{"compound": "CoGa2Ni5", "space_group": "No. 55", "method": "r2SCAN meta-GGA", "ρλ product along the least favorable axis [×10⁻¹⁶ Ω m²]": 18.0, "current spin polarisation P [%]": 26}
{"compound": "Ba2Bi3", "space_group": "Pnna", "method": "r2SCAN+rVV10", "ρλ product along the least favorable axis [×10⁻¹⁶ Ω m²]": 172}
{"compound": "CuNbSi", "space_group": "No. 62", "method": "r2SCAN meta-GGA", "ρλ product along the least favorable axis [×10⁻¹⁶ Ω m²]": 63.6}
{"compound": "CCaCo2P", "space_group": "No. 63", "method": "r2SCAN meta-GGA", "ρλ product along the least favorable axis [×10⁻¹⁶ Ω m²]": 27.3}
{"compound": "B3MgNi7", "space_group": "No. 141", "method": "r2SCAN meta-GGA", "ρλ product along the least favorable axis [×10⁻¹⁶ Ω m²]": 23.0}
{"compound": "La2Ni9Si", "space_group": "No. 65", "method": "r2SCAN meta-GGA", "ρλ product along the least favorable axis [×10⁻¹⁶ Ω m²]": 20.6, "current spin polarisation P [%]": 12}
{"compound": "CaCu2Mg3", "space_group": "No. 191", "method": "r2SCAN meta-GGA", "ρλ product along the least favorable axis [×10⁻¹⁶ Ω m²]": 16.1}
{"compound": "IrRuSi2Y", "space_group": "No. 119", "method": "r2SCAN meta-GGA", "ρλ product along the least favorable axis [×10⁻¹⁶ Ω m²]": 19.1}
{"compound": "Cu2Ge4Sr3", "space_group": "No. 12", "method": "r2SCAN meta-GGA", "ρλ product along the least favorable axis [×10⁻¹⁶ Ω m²]": 61.9}
{"compound": "Ca3EuPt2Si6", "space_group": "P6/mmm", "method": "r2SCAN meta-GGA", "ρλ product along the least favorable axis [×10⁻¹⁶ Ω m²]": 42.1}
{"compound": "In4MgPd15", "space_group": "No. 123", "method": "r2SCAN meta-GGA", "ρλ product along the least favorable axis [×10⁻¹⁶ Ω m²]": 17.0}
{"compound": "Ga2GeNi9", "space_group": "No. 123", "method": "r2SCAN meta-GGA", "ρλ product along the least favorable axis [×10⁻¹⁶ Ω m²]": 22.4, "current spin polarisation P [%]": 7}
{"compound": "CaCoGa2Zn", "space_group": "No. 123", "method": "r2SCAN meta-GGA", "ρλ product along the least favorable axis [×10⁻¹⁶ Ω m²]": 29.0, "current spin polarisation P [%]": 73}
{"compound": "CaPd", "space_group": "Cmcm", "method": "r2SCAN meta-GGA", "ρλ product along the least favorable axis [×10⁻¹⁶ Ω m²]": 49.1}
{"compound": "Au4CaY3", "space_group": "No. 166", "method": "r2SCAN meta-GGA", "ρλ product along the least favorable axis [×10⁻¹⁶ Ω m²]": 14.8}
{"compound": "CaLaPdSi2", "space_group": "No. 12", "method": "r2SCAN meta-GGA", "ρλ product along the least favorable axis [×10⁻¹⁶ Ω m²]": 40.6}